Calculated properties

monoclinic HfO₂, tantalum–barium defect pair (Ta_Hf–Ba_Hf), charge 0, spin 1/2, about C1 symmetry, nucleus: O with 1 O at 2.04 Å and 4 Hf at 2.13 to 2.77 Å, with the most spin by PBEsol on HSE06 geometries (remark: this charge is never the stable one) -> isotropic hyperfine parameter a for ¹⁷O -61.3 MHz, anisotropic part b of the ¹⁷O hyperfine interaction (A∥ = a_iso + 2b) -75.8 MHz, ¹⁷O quadrupole coupling constant -6.14 MHz, ∫(ρ↑ − ρ↓) dV over the atom's Voronoi cell 0.473 electrons